Calculated properties

At the DFT (PBEsol) level, the band of the C-C stretch of CH bonded to two C and Hf (the lower in wavenumber of 2 such; 2 modes per cell) at the reacting site after the step O-H* + HfCp2Cl2 → O-Hf(C5H5)2Cl* + HCl on (-111) facet of monoclinic HfO2 hydroxylated to 2.3 terminal and 2.3 bridging OH sites per nm² (1.3 nm² cell) (remark: such values missed their lab check in r2SCAN+rVV10; the product may have lower forms) shows an ω_harm (intensity-weighted mean) of 1137 1/cm.
According to HSE06 at r2SCAN's lattice, a N-for-O substitution adjacent to an Al-for-Zr substitution in m-ZrO2 (charge +3, at a 3-fold site of O, C1 symmetry, local vibrational mode: the highest of 2, mainly a stretch of O-N) (remark: its lab check passed, but had no case like this) has a vibrational wavenumber in the harmonic approximation using a cell with 72 sites and a single k point of 1334 1/cm.
At the rev-vdW-DF2 level, the band of the symmetric N-H stretch of weakly hydrogen-bonded NH2 bonded to Si (3 modes per cell) at the reacting site before the step N-H* + Si(nPr)(OMe)3 → N-Si(nPr)(OMe)2* + MeOH on β-Si3N4(0001) (NH2: 6.0 nm⁻², NH: 6.0 nm⁻²) (1.5 nm² cell) (remark: such values missed their lab check in r2SCAN+rVV10) shows an ω_harm (intensity-weighted mean) of 3391 1/cm.
At the r2SCAN+rVV10 level, a loss peak (mostly the O-H stretch of weakly hydrogen-bonded OH bonded to two Zn; the higher in wavenumber of 2 such) in the infrared difference spectrum (after less before, reacting groups only, field normal to the surface, 20 cm-1 line width) of the step O-MoO2Cl* + H2O → O-MoO2(OH)* + HCl (earlier: MoO2Cl2 binds at O-H and loses Cl as HCl) on amorphous InGaZnO4 with 6.9 OH/nm² (1.2 nm² cell) (remark: such values missed their lab check in r2SCAN+rVV10; one small patch, and a learned potential made the glass; the product may have lower forms) shows a harmonic vibrational frequency of 3724 1/cm.
According to DFT (PBEsol), the band of the Si-O stretch of OH bonded to Si (mixed with the bend of OH bonded to Si; motion of the slab's own bonds; 10 modes per cell) at the reacting site before the step O-H* + HfCp2Cl2 → O-Hf(C5H5)2Cl* + HCl on α-cristobalite SiO2(101) surface with 4.9 single silanol groups per nm² (1.6 nm² cell) (remark: such values missed their lab check in r2SCAN+rVV10) has an ω_harm (intensity-weighted mean) of 913 1/cm.
According to DFT (PBEsol), the band of the bend of SiH bonded to three Si (2 modes per cell) at the reacting site after the step GeH3CH3(g) → GeH2CH3* + H* (at the two atoms of one dimer (bare Si and bare Si)) on bare silicon (001) surface with a 2×1 reconstruction (2.4 nm² cell) (remark: the product may have lower forms) has an ω_harm (intensity-weighted mean) of 581 1/cm.
At the r2SCAN+rVV10 level, the band of the symmetric Hf-O stretch of O bonded to two Al and Hf (mixed with the Al-O stretch of O bonded to two Al and Hf; skeletal bend at Al bonded to six O; one mode per cell) at the reacting site after the step O-H* + O-Hf(OH)3* → (O)2Hf(OH)2* + H2O (earlier: HfCl4 binds at O-H and loses Cl as HCl, then H2O replaces the grafted group's Cl with OH, releasing HCl (three times)) on hydroxylated α-Al2O3(0001) surface with 15.3 bridging OH groups per nm² (1.4 nm² cell) (remark: such values missed their lab check in r2SCAN+rVV10; the product may have lower forms) shows a harmonic vibrational frequency of 861 1/cm and a harmonic vibrational frequency upon H-to-D isotopic substitution of 873 1/cm.
At the rev-vdW-DF2 level, the band of the symmetric C-H stretch of CH3 bonded to Si (one mode per cell) at the reacting site before the step SiMe3* → SiMe2* + Me* (earlier: SiMe3(NMe2) dissociates at its bond to NMe2) on pristine Ru(0001) slab (1.0 nm² cell) (remark: such values missed their lab check in r2SCAN+rVV10) shows a harmonic vibrational frequency of 2907 1/cm.
According to rev-vdW-DF2, the band of the Mo-Cl stretch of Cl bonded to Mo (one mode per cell) at the reacting site after the step MoO2Cl2 → MoO2Cl* + Cl* on bare In2O3(111) in the bixbyite structure (1.8 nm² cell) (remark: such values missed their lab check in r2SCAN+rVV10; other bonds also changed, which the equation doesn't show; the product may have lower forms) has a harmonic vibrational frequency of 442 1/cm.
At the PBEsol at r2SCAN's lattice level, Be on In's site next to Si on In's site in zinc-blende InP (space group F-43m) (charge 0, Cs symmetry, local vibrational mode: the highest of 12 found about its light atoms) (remark: further local modes may be missing; the cell may be too small) shows a vibrational wavenumber in the harmonic approximation using a cell with 64 sites and a single k point of 482 1/cm.
At the PBEsol at r2SCAN's lattice level, a Si-for-Y substitution adjacent to a Ge-for-Y substitution in cubic Y2O3 (space group Ia-3) (charge -2, C1 symmetry, local vibrational mode: the 2nd highest of 3, mainly a stretch of O-Si) (remark: its lab check passed, but had no case like this) shows a harmonic frequency of 733 1/cm.
According to r2SCAN meta-GGA, a S-for-As substitution adjacent to a Mg-for-Ga substitution in zincblende GaAs (space group F-43m) (charge 0, C3v symmetry, local vibrational mode: the 2nd highest of 2, 2-fold degenerate) has a harmonic frequency of 324 1/cm, a vibrational wavenumber in the harmonic approximation using a cell with 64 sites and a single k point of 329 1/cm and a harmonic frequency with ²⁶Mg replacing ²⁴Mg at the defect's Mg site of 315 1/cm.
According to RPBE at r2SCAN's lattice, a S-for-N substitution adjacent to a Mn-for-Ga substitution in wurtzite GaN (charge 0, Cs symmetry, local vibrational mode: the highest of 3, in a phonon gap) (remark: its lab check passed, but had no case like this) has a harmonic frequency of 405 1/cm.
At the rev-vdW-DF2 level, the band of the C-H stretch of CH3 bonded to N (mixed with the symmetric C-H stretch of CH3 bonded to Si; 2 modes per cell) at the reacting site after the step SiMe3(NMe2) → SiMe3* + NMe2* on bare Cu(111) (0.9 nm² cell) (remark: such values missed their lab check in r2SCAN+rVV10; the product may have lower forms) shows an ω_harm (intensity-weighted mean) of 2901 1/cm.
According to RPBE at r2SCAN's lattice, C on As's site next to interstitial H in zinc-blende AlAs (space group F-43m) (charge -2, C2v symmetry, local vibrational mode: the highest of 14, an asymmetric Al-H-Al stretch) has a vibrational wavenumber in the harmonic approximation using a cell with 64 sites and a single k point of 1193 1/cm.
According to r2SCAN+rVV10, the band of the symmetric Ta-Cl stretch of Cl bonded to Ir and Ta (one mode per cell) at the reacting site after the step TaCl5 → TaCl4* + Cl* on pristine Ir(111) slab (1.0 nm² cell) (remark: such values missed their lab check in r2SCAN+rVV10; the product may have lower forms) has a harmonic vibrational frequency of 309 1/cm.